Simulation summary

Formula & Symmetry & Functional & Remark & S-wave velocity of the polycrystalline material [km/s] & Debye temperature Θ$_D$ from the average sound velocity [K] \\
\hline
Ba$_3$SrAg$_4$P$_2$As$_2$ & Cm & DFT-PBEsol & - & 2.336 & 263.1 \\
RuRh & P4/mmm & DFT-r2SCAN & - & 3.945 & 545.0 \\
CaHP & Pnma & DFT-PBEsol & - & 3.539 & 454.8 \\
Li2In2Se3Te & C2 & DFT-PBEsol & - & 1.655 & 183.2 \\
In$_4$TeS$_3$ & Pm & PET-MAD-S 1.6 (machine-learned potential) & - & 1.830 & 201.4 \\
BaSrNb2O6 & Fm-3m & DFT-HSE06 & - & 3.898 & 546.2 \\
CaSnC$_4$N$_4$S$_4$ & C2 & DFT-PBEsol & - & 2.454 & 316.0 \\
Fe$_4$Al$_3$ & I4/mmm & DFT-PBEsol & - & 3.405 & 491.3 \\
Ba2SrNiO4 & C2/c & rigid-ion Morse (force field) & doubtful: it relaxed to a cell whose proportions differ from the given one's by over 8% & 2.285 & 289.9 \\
Ba$_3$SSe$_2$ & Immm & DFT-r2SCAN & - & 2.253 & 226.8 \\
CsKSb$_2$SSe$_3$ & P1 & DFT-PBEsol & - & 1.195 & 120.7 \\
Cr$_3$N$_2$ & R$\bar{3}$m & DFT-PBEsol & doubtful & 3.408 & 544.0 \\
BaCu2TiTe3Se & P1 & DFT-PBEsol & - & 1.621 & 176.1 \\
Bi$_3$SbO$_2$Te$_4$ & Cm & DFT-PBEsol & - & 1.365 & 150.0 \\
K$_2$InBiIBr$_5$ & P1 & PET-OMat-S (machine-learned potential) & - & 1.047 & 101.0 \\
NaAlSnTe3Se & P1 & PET-OMat-S (machine-learned potential) & - & 1.288 & 128.8 \\